First-principles data

| Formula | Case | Method | Remark | Result |
|---|---|---|---|---|
| W (110), bare | reaction MoCl5 → MoCl4* + Cl* at a full inhibitor layer of butanethiol (bound by BuSH → C4H9* + S* + ½ H2; 2.7 per nm²), less one molecule per cell,, 1.48 nm² cell | r2SCAN+rVV10 | not checked against measurements; an unconfirmed saddle | apparent activation energy relative to the separated reactants -4.99 eV; ΔE‡ (from the adsorbed state) 0.68 eV; change in transition-state energy due to the inhibitor (inhibited − uninhibited, most favorable site on each) 1.77 eV |
| amorphous HfO₂ with 6.7 OH/nm² | reaction O-H* + HfCp(NMe2)3 → O-Hf(C5H5)(NMe2)2* + HNMe2 (HfCp(NMe2)3 = (cyclopentadienyl)tris(dimethylamido)hafnium) at a full inhibitor layer of butylphosphonic acid (bound by BuPO3H2 + OH* → PC4H10O3* + H2O; 3.3 per nm²), 1.19 nm² cell | rev-vdW-DF2//r2SCAN+rVV10 | not checked against measurements; from a constrained structure, not a true saddle; one patch of a glass that a learned potential made | apparent activation energy relative to the separated reactants 4.24 eV; ΔE‡ (from the adsorbed state) 5.03 eV; change in transition-state energy due to the inhibitor (inhibited − uninhibited, most favorable site on each) 5.65 eV |
| methylated amorphous SiO₂ with 2.8 Si-CH₃/nm² and 1.4 OH/nm² (model of SiOCH) | reaction Ru(tmm)(CO)3 → Ru(tmm)(CO)2* + CO (Ru(tmm)(CO)3 = tricarbonyl(trimethylenemethane)ruthenium) at a full inhibitor layer of HCOOH (bound by HCOOH + OH* → CHO2* + H2O; 1.4 per nm²), 1.45 nm² cell | HSE06-D3(BJ)//r2SCAN+rVV10 | not checked against measurements; an unconfirmed saddle; one patch of a glass that a learned potential made; the slab may have a lower form | apparent activation energy relative to the separated reactants 1.22 eV; ΔE‡ (from the adsorbed state) 1.79 eV; change in transition-state energy due to the inhibitor (inhibited − uninhibited, most favorable site on each) 0.07 eV |
| bare Ru(0001) | reaction Hf(OiPr)4 → C12H27HfO4* + H* (by C-H scission; Hf(OiPr)4 = tetraisopropoxohafnium) at a full inhibitor layer of (dimethylamino)trimethylsilane (bound by SiMe3(NMe2) → SiC5H14N* + ½ H2; 1.9 per nm²), less one molecule per cell,, 1.57 nm² cell | r2SCAN+rVV10 | not checked against measurements | apparent activation energy relative to the separated reactants -1.39 eV; ΔE‡ (from the adsorbed state) 0.89 eV; change in transition-state energy due to the inhibitor (inhibited − uninhibited, most favorable site on each) 1.41 eV; ΔE_rxn (separated reactants → adsorbed products) -2.22 eV |
| Mo (110), bare | reaction MoCl5 → MoCl4* + Cl* at a full inhibitor layer of acetylacetone (enol) (bound by Hacac → C5H7O2* + ½ H2; 3.3 per nm²), less one molecule per cell,, 1.54 nm² cell | rev-vdW-DF2//r2SCAN+rVV10 | not checked against measurements; an unconfirmed saddle | apparent activation energy relative to the separated reactants -2.55 eV; ΔE‡ (from the adsorbed state) 0.37 eV |
| β-Si₃N₄(0001) surface with OH and NH densities of 6.0 and 6.0 nm⁻², respectively | reaction N-H* + HfCl4 → N-HfCl3* + HCl, 1.50 nm² cell | ωB97M-V//r2SCAN+rVV10 | r2SCAN+rVV10 missed its lab check on barriers; a higher saddle may lie on the way; a lower path may exist; other bonds change too; the slab has a lower form | apparent activation energy relative to the separated reactants 1.02 eV |
| amorphous Al₂O₃ with 7.2 OH/nm² | reaction [C6H5O]* + MoCl5 → Cl* + [C6H5O]MoCl4 at a full inhibitor layer of phenol (bound by phenol + OH* → C6H5O* + H2O; 3.6 per nm²), less one molecule per cell,, 1.11 nm² cell | HSE06-D3(BJ)//r2SCAN+rVV10 | not checked against measurements; from a constrained structure, not a true saddle; one patch of a glass that a learned potential made; the products lie above the transition state; the slab has a lower form | apparent activation energy relative to the separated reactants -0.30 eV |
| Cu (111), bare | reaction RuO4 → RuO4* (between the inhibitors) at a full inhibitor layer of 1-hexyne (bound by BuCCH → C6H9* + ½ H2; 6.1 per nm²), 1.48 nm² cell | rev-vdW-DF2//r2SCAN+rVV10 | not checked against measurements; the inhibitors move aside, over an unknown barrier; the top may be a constrained point on the way into the layer | apparent activation energy relative to the separated reactants 0.52 eV |
| hydroxylated m-ZrO₂(-111) slab carrying 4.5 bridging OH per nm² | reaction O-H* + Hf(NMe2)4 → O-Hf(NMe2)3* + HNMe2 (Hf(NMe2)4 = tetrakis(dimethylamido)hafnium) at a full inhibitor layer of acetylacetone (enol) (bound by Hacac + OH* → C5H7O2* + H2O; 3.0 per nm²), 1.33 nm² cell | ωB97M-V//r2SCAN+rVV10 | not checked against measurements; a higher saddle may lie on the way; an unconfirmed saddle | apparent activation energy relative to the separated reactants 1.91 eV; ΔE‡ (from the adsorbed state) 2.60 eV; change in transition-state energy due to the inhibitor (inhibited − uninhibited, most favorable site on each) 4.55 eV |
| bare TiN(100) | reaction [C4H9O3P]H* + MoO2Cl2 → [C4H9O3P]MoOCl2(OH)* at a full inhibitor layer of butylphosphonic acid (bound by BuPO3H2 → PC4H10O3* + ½ H2; 5.6 per nm²), 1.78 nm² cell | rev-vdW-DF2//r2SCAN+rVV10 | not checked against measurements; a higher saddle may lie on the way | apparent activation energy relative to the separated reactants 2.38 eV; ΔE‡ (from the adsorbed state) 2.81 eV |